Computed values

Formula, Space group, System, Functional, Result, experiment
tetragonal ZnCu2SiTe4, "I-4, no. 82", -, r²SCAN, calculated least direct gap 0.88 eV, "ZnCu2SiTe4 (stannite, I-42m): band gap = 1.47 eV (300 K, direct)"
orthorhombic Co2Y3Ge7(151) surface, "Cmmm, no. 65", no spin, r²SCAN, surface energy 1.00 J/m², -
triclinic V4SrO10, "P-1, no. 2", -, HSE, free path beyond which half of the heat is carried at 300 K by the Boltzmann equation in HSE06 16.7 nm; share of the heat-carrying phonons' scattering that is by four-phonon collisions at 300 K by the Boltzmann equation in HSE06 7.4 %, -
monoclinic Ga2Ag2Te3S(101) surface, "C2, no. 5", -, r²SCAN, surface energy 0.30 J/m², -
monoclinic BaGa2O9P2, "C2, no. 5", -, Boltzmann equation in r2SCAN+U, "share of the lattice thermal conductivity that is tunnelling between modes at 300 K by the Boltzmann equation in r2SCAN+U 15.17 %; ratio of the best direction's lattice thermal conductivity to the worst's at 300 K by the Boltzmann equation in r2SCAN+U 3.59; lattice thermal conductivity in its worst direction at 300 K by the Boltzmann equation in r2SCAN+U 0.94 W/(m K); mean width of the phonons, as a share of their frequency, at 300 K by the Boltzmann equation in r2SCAN+U 3.29 %; mean lattice thermal conductivity in r2SCAN+U at 300 K 2.15 W/(m K)", -
Ni2BeSi, Fm-3m, -, r²SCAN, formation energy -0.52 eV per atom, -
orthorhombic NiSeO4, "Cmcm, no. 63", -, Boltzmann equation in r2SCAN, "share of the lattice thermal conductivity that is tunnelling between modes at 300 K by the Boltzmann equation in r2SCAN 2.22 %; mean width of the phonons, as a share of their frequency, at 300 K by the Boltzmann equation in r2SCAN 1.58 %", -
trigonal Al2MgSi2, "P-3m1, no. 164", -, r²SCAN, ratio of the second-greatest to the greatest of the three principal plasma energies 0.94; share of sunlight that a flat surface absorbs 52 %; transmittance of daylight through a film 10 nm thick 14 %; plasmonic quality −ε1/ε2 at 633 nm 0.00; reflectance at 633 nm 49 %; contrast of the reflectance between polarisations at 633 nm 6 points, -